DFT results

r2SCAN run on KAg2Cd2F7 in No. 44 finished: minimum cadmium–fluorine bond distance d_min = 2.17 Å, minimum silver–fluorine bond distance d_min = 2.31 Å, minimum potassium–fluorine bond distance d_min = 2.88 Å
r2SCAN run on LiBiHfS4 in No. 74 finished: bulk modulus = 48 GPa
r2SCAN run on Ni2HfGa in No. 194 finished: imaginary part of the interband dielectric function at 3 eV = 14, imaginary part of the interband dielectric function at 5 eV = 10
r2SCAN run on Ti8WSn2 in No. 71 finished: Ti 3d projected DOS at the Fermi level (states/eV per Ti atom) = 0.86, W 5d projected DOS at the Fermi level (states/eV per W atom) = 0.20, Sn 5s projected DOS at the Fermi level (states/eV per Sn atom) = 0.008, Sn 5p projected DOS at the Fermi level (states/eV per Sn atom) = 0.098
r2SCAN run on NaCuScCl6 in No. 5 finished: net magnetic moment μ = 0.00 μ_B/atom
r2SCAN+U run on Na2NiO3 in No. 70 finished: formation enthalpy = -1.30 eV/atom
r2SCAN run on ScAu2Zn2Ga in No. 164 finished: imaginary part of the interband dielectric function at 0.5 eV = 56, imaginary part of the interband dielectric function at 0.75 eV = 140, imaginary part of the interband dielectric function at 1 eV = 60, imaginary part of the interband dielectric function at 1.25 eV = 32, imaginary part of the interband dielectric function at 1.5 eV = 25, imaginary part of the interband dielectric function at 2 eV = 20
r2SCAN run on La2RhPt3Sn4 in P-4m2 finished: formation enthalpy = -0.94 eV/atom
r2SCAN+rVV10 run on TaSiSe in No. 129 finished: reflectance (λ = 450 nm) = 40 %, reflectance (λ = 550 nm) = 35 %, reflectance (λ = 633 nm) = 39 %, reflectance (λ = 650 nm) = 39 %
r2SCAN+U run on Rb4Pu3O10 in No. 14 finished: average atomic basin volume of rubidium from Bader analysis = 24.2 Å3, average atomic basin volume of plutonium from Bader analysis = 14.7 Å3, average atomic basin volume of oxygen from Bader analysis = 15.2 Å3
r2SCAN shifted to the HSE06 gap run on SrCa3Sn4O12 in No. 6 finished: photon energy hν at the 1 per micron onset of direct absorption = 4.30 eV, calculated onset–gap separation (E_onset − E_gap) = 0.32 eV, photon energy hν at the 10 per micron onset of direct absorption = 4.77 eV, linear absorption coefficient (direct transitions, 589 nm) = 0.00 per μm, ideal PCE at 0.5 μm absorber thickness (direct transitions only) = 0.0 %
r2SCAN run on CaPt5Sb in No. 148 finished: real part of the dielectric function at 633 nm = -1.7, dielectric loss factor ε″ at 633 nm wavelength = 26
r2SCAN run on LaBiO4 in C2/c finished: bulk/shear modulus ratio = 2.32, longitudinal elastic wave velocity (v_l) = 5.00 km s⁻¹, shear-wave speed c_s = 2.62 km s⁻¹, average speed of sound = 2.93 km s⁻¹, θ_Debye = 355 K, glass limit of κ_lat = 0.94 W/(m·K)
r2SCAN run on Mg4Pt3Au in No. 166 finished: plasma energy = 7.51 eV, rms band velocity at the Fermi level = 10.5 ×10⁵ m/s, product of electrical resistivity ρ and carrier mean free path λ = 9.42 ×10⁻¹⁶ Ω m², minimum plasma energy ħω_p = 7.50 eV, largest principal plasma frequency = 7.53 eV, ρ_0λ along the best axis = 9.35 ×10⁻¹⁶ Ω m²
r2SCAN run on CaY2Au6 in No. 191 finished: average atomic basin volume of calcium from Bader analysis = 13.4 Å3, average atomic basin volume of yttrium from Bader analysis = 15.5 Å3, average atomic basin volume of gold from Bader analysis = 25.5 Å3
r2SCAN run on Fe5Pt6Al in No. 65 finished: volume scaling exponent of the magnetic moment = 0.44, B = 213 GPa
r2SCAN run on Ba6Rh2PdAg in No. 146 finished: stiffness coefficient c11 = 34.8 GPa, stiffness coefficient c12 = 19.8 GPa, stiffness coefficient c13 = 18.8 GPa, stiffness coefficient c33 = 30.1 GPa, stiffness coefficient c44 = 10.1 GPa, stiffness coefficient c14 = -0.8 GPa
r2SCAN run on enstatite (MgSiO3) finished: electron band mass = 0.44 mₑ
r2SCAN run on LaZn4 in Cmcm finished: shear modulus μ = 33.9 GPa, Young's modulus E = 88.3 GPa, Poisson ratio (ν) = 0.30, density = 6.87 g/cm^3, B = 74.8 GPa, Ranganathan–Ostoja-Starzewski anisotropy index = 0.66
r2SCAN run on RbNaF2 in No. 129 finished: minimum sodium–fluorine bond distance d_min = 2.18 Å, minimum rubidium–fluorine bond distance d_min = 2.71 Å
r2SCAN+rVV10 run on Ca6SiBi2 in No. 189 finished: volume = 30.7 Å3/atom
r2SCAN+rVV10 shifted to the HSE06 gap run on Ba6N3H2Cl in No. 164 finished: calculated onset–gap separation (E_onset − E_gap) = 0.34 eV, photon energy hν at the 10 per micron onset of direct absorption = 2.87 eV, linear absorption coefficient (direct transitions, 589 nm) = 0.20 per μm, ideal PCE at 0.5 μm absorber thickness (direct transitions only) = 15.2 %
r2SCAN run on ScAg5Zn6 in No. 71 finished: number of 3d electrons per scandium atom in filled states = 2.3, normalized first moment of the occupied Sc 3d projected density of states about E_F = -1.91 eV, number of 4d electrons per silver atom in filled states = 9.8, normalized first moment of the occupied Ag 4d projected density of states about E_F = -5.45 eV, number of 3d electrons per zinc atom in filled states = 10, normalized first moment of the occupied Zn 3d projected density of states about E_F = -7.77 eV
r2SCAN run on LaRhP2 in No. 166 finished: solar absorptance at zero transmittance = 50 %, visible light transmission (VLT) through a 10 nm film = 26 %, width of the energy range where the principal components of Re ε differ in sign = 0.00 eV, mean interband ε″ (800–2500 nm) = 26
r2SCAN+rVV10 run on LaBi5O9 in No. 8 finished: m_e* along b = 0.78 mₑ, electron mass parallel to the c-axis = 0.87 mₑ, electron effective mass perpendicular to the bc plane = 44 mₑ
r2SCAN run on Zr3Ni4Al2 in No. 12 finished: stiffness coefficient c44 = 75.0 GPa, stiffness coefficient c55 = 51.6 GPa, stiffness coefficient c66 = 48.8 GPa, stiffness coefficient c15 = -1.6 GPa, stiffness coefficient c25 = -7.3 GPa, stiffness coefficient c35 = 20.6 GPa
r2SCAN run on Sc2TiRu2 in No. 65 finished: lightness (L*) = 77, a* value = 0.00, color parameter b* = 2, C* (CIELAB color) = 2
r2SCAN run on FeCo4Zn2 in No. 65 finished: lightness (L*) = 81, a* value = -1, color parameter b* = 4, C* (CIELAB color) = 5
r2SCAN+rVV10 run on C26H20Mn2N4O12P2 in P-1 finished: net magnetic moment μ = 0.00 μ_B/atom
r2SCAN+U run on V(SO4)2 in P1 finished: volume = 12.8 Å3/atom
r2SCAN run on Cu2MgGaS4 in No. 121 finished: width of the energy range where the principal components of Re ε differ in sign = 0.17 eV, mean interband ε″ (800–2500 nm) = 2.8
r2SCAN + spin-orbit coupling run on TlPbBr3 in No. 161 finished: band gap E_g including spin-orbit coupling (r2SCAN) = 1.91 eV